{"formula": "Cu2PdTe6", "sg": "P2_1/c", "case": "(10-3) surface", "xc": "r2SCAN+rVV10", "surface energy [J/m²]": 0.4}
{"formula": "Ge2N3Na", "sg": "Cmc2_1", "case": "(110) surface, atoms: as cut", "xc": "HSE06, as a correction to r2SCAN+rVV10", "ionisation energy by HSE06 [eV]": 5.89, "electron affinity by HSE06 [eV]": 1.61}
{"formula": "Hg2NiO6Te", "sg": "R-3", "xc": "HSE06", "energy of formation [eV per atom]": -0.8}
{"formula": "Au3Ba2Sr2", "sg": "I2_13", "xc": "r2SCAN+rVV10", "energy of formation [eV per atom]": -0.7}
{"formula": "Ba15MoSn8Te24", "sg": "P1", "xc": "PBEsol", "density [g/cm³]": 5.62, "energy above competing phases [meV/atom]": 116, "states at Fermi level [per eV per atom]": 0.25}
{"formula": "Fe8Hf3Mg", "sg": "R3m", "xc": "PBEsol", "shear modulus [GPa]": 86, "Young's modulus [GPa]": 223}
{"formula": "O6SnTi2", "sg": "P-31m", "xc": "r2SCAN+rVV10", "shear modulus [GPa]": 121, "Young's modulus [GPa]": 308}
{"formula": "Sb3Se6Y", "sg": "P2_1/m", "xc": "DD-RSH-CAM with spin-orbit coupling", "calculated excess of the least direct gap over the band gap by DD-RSH-CAM [eV]": 0.06}
{"formula": "Hg8Cd15MoSe16S8", "sg": "P1", "xc": "r2SCAN+rVV10", "bulk modulus [GPa]": 53}
{"formula": "Mn2NbS6", "sg": "C2/m", "xc": "r2SCAN+U+rVV10", "remark": "the magnetic order is undecided", "net moment [μB per atom]": 0.8}
{"formula": "F5ScSr", "sg": "C2/c", "xc": "r2SCAN", "density [g/cm³]": 4.41, "energy above competing phases [meV/atom]": 4, "cohesive energy [eV/atom]": 5.72}
{"formula": "C2H2N6", "sg": "P2_1/c", "xc": "an optimally tuned hybrid (PBE-based)", "calculated excess of the least direct gap over the band gap, by the optimally tuned hybrid [eV]": 0.11, "tuned share of exact exchange at short range [%]": 40.6, "spread of the Wannier function that it's tuned on [Å²]": 3.37}
{"formula": "O25Ta9V", "sg": "I-4", "xc": "an optimally tuned hybrid (PBE-based, with a spin-orbit correction)", "calculated excess of the least direct gap over the band gap, by the optimally tuned hybrid [eV]": 0.10}
{"formula": "CeO8Th3", "sg": "R-3m", "xc": "HSE06", "net moment [μB per atom]": 0.0}
{"formula": "Mg3S4Zn", "sg": "Pmn2_1", "case": "(120) surface", "xc": "r2SCAN", "surface energy [J/m²]": 0.6}
{"formula": "AgGaSe3Zn", "sg": "Cm", "xc": "DD-r2SCANH with spin-orbit coupling", "excess of the least direct gap over the band gap by DD-r2SCANH [eV]": 0.02}